- BaCa2La (space group P4/mmm): DFT (r2SCAN) intraband plasma frequency 1.40 eV, root-mean-square Fermi velocity 1.99 ×10⁵ m/s, product of resistivity and mean free path 53.4 ×10⁻¹⁶ Ω m², plasma frequency along the direction where it is lowest 0.98 eV, maximum plasma frequency 1.57 eV, product of resistivity and electron mean free path along the most favourable axis 43.4 ×10⁻¹⁶ Ω m²
- yttrium iridium indium silicide (Y₂Ir₅InSi₂) (space group P4/mbm): DFT (r2SCAN) intraband plasma frequency 3.88 eV, root-mean-square Fermi velocity 5.65 ×10⁵ m/s, product of resistivity and mean free path 20.0 ×10⁻¹⁶ Ω m², plasma frequency along the direction where it is lowest 1.77 eV, maximum plasma frequency 6.23 eV, product of resistivity and electron mean free path along the most favourable axis 8.15 ×10⁻¹⁶ Ω m²
- La₃RhAg intermetallic (space group Pnma): DFT (r2SCAN) intraband plasma frequency 2.18 eV, root-mean-square Fermi velocity 2.36 ×10⁵ m/s, product of resistivity and mean free path 26.5 ×10⁻¹⁶ Ω m², plasma frequency along the direction where it is lowest 1.75 eV, maximum plasma frequency 2.61 eV, product of resistivity and electron mean free path along the most favourable axis 19.5 ×10⁻¹⁶ Ω m²
- La7Pt5In6Ge3 (space group P-6): DFT (r2SCAN) intraband plasma frequency 1.55 eV, root-mean-square Fermi velocity 2.16 ×10⁵ m/s, product of resistivity and mean free path 48.8 ×10⁻¹⁶ Ω m², plasma frequency along the direction where it is lowest 0.84 eV, maximum plasma frequency 2.40 eV, product of resistivity and electron mean free path along the most favourable axis 21.0 ×10⁻¹⁶ Ω m²
- Cu₄Al intermetallic (space group P2₁3): DFT (r2SCAN) intraband plasma frequency 3.95 eV, root-mean-square Fermi velocity 5.31 ×10⁵ m/s, product of resistivity and mean free path 18.6 ×10⁻¹⁶ Ω m²
- LaSn₃ (lanthanum tristannide) (space group P6₃/mmc): DFT (r2SCAN) intraband plasma frequency 5.36 eV, root-mean-square Fermi velocity 7.52 ×10⁵ m/s, product of resistivity and mean free path 13.7 ×10⁻¹⁶ Ω m², plasma frequency along the direction where it is lowest 4.22 eV, maximum plasma frequency 7.10 eV, product of resistivity and electron mean free path along the most favourable axis 8.31 ×10⁻¹⁶ Ω m²
- MgNi intermetallic (space group Pm3̄m): DFT (r2SCAN) intraband plasma frequency 6.15 eV, root-mean-square Fermi velocity 8.11 ×10⁵ m/s, product of resistivity and mean free path 10.8 ×10⁻¹⁶ Ω m², current spin polarisation P 48 %
- barium palladium phosphide (Ba₃Pd₄P₄) (space group C2/m): DFT (r2SCAN) intraband plasma frequency 3.07 eV, root-mean-square Fermi velocity 3.92 ×10⁵ m/s, product of resistivity and mean free path 21.9 ×10⁻¹⁶ Ω m², plasma frequency along the direction where it is lowest 2.52 eV, maximum plasma frequency 3.72 eV, product of resistivity and electron mean free path along the most favourable axis 16.0 ×10⁻¹⁶ Ω m²
- Y3Pt9GaB2 (space group P-3m1): DFT (r2SCAN) intraband plasma frequency 2.12 eV, root-mean-square Fermi velocity 4.47 ×10⁵ m/s, product of resistivity and mean free path 52.4 ×10⁻¹⁶ Ω m², plasma frequency along the direction where it is lowest 1.98 eV, maximum plasma frequency 2.37 eV, product of resistivity and electron mean free path along the most favourable axis 40.6 ×10⁻¹⁶ Ω m²
- strontium indium silicide (Sr₅In₅Si) (space group P6̄m2): DFT (r2SCAN) intraband plasma frequency 2.19 eV, root-mean-square Fermi velocity 3.59 ×10⁵ m/s, product of resistivity and mean free path 40.6 ×10⁻¹⁶ Ω m², plasma frequency along the direction where it is lowest 1.75 eV, maximum plasma frequency 2.37 eV, product of resistivity and electron mean free path along the most favourable axis 35.2 ×10⁻¹⁶ Ω m²
- RuPt8 (space group I4/mmm): DFT (r2SCAN) intraband plasma frequency 6.01 eV, root-mean-square Fermi velocity 4.81 ×10⁵ m/s, product of resistivity and mean free path 7.67 ×10⁻¹⁶ Ω m², plasma frequency along the direction where it is lowest 5.90 eV, maximum plasma frequency 6.21 eV, product of resistivity and electron mean free path along the most favourable axis 7.14 ×10⁻¹⁶ Ω m²
- ThTl3 (space group Pm-3m): DFT (r2SCAN) intraband plasma frequency 6.55 eV, root-mean-square Fermi velocity 8.84 ×10⁵ m/s, product of resistivity and mean free path 11.0 ×10⁻¹⁶ Ω m²